DFT results

Q: What does DFT-PBE give for a PdNiGe2(010) slab (P21/m, No. 11) (thickness t = 3.6 Å)?
A: The γ_surf is 1.0 J/m^2.

Task: estimate the PBE+D3(BJ) result for a free-standing 2D crystal of TaWS4 (Cm, No. 8) (2L).
Answer: WF 5.9 eV